Within AM05, Nb5B2As [Fmmm] is found to have a density of states N(E) averaged over approximately E_F ± 0.4 eV of 0.310 states/eV per atom.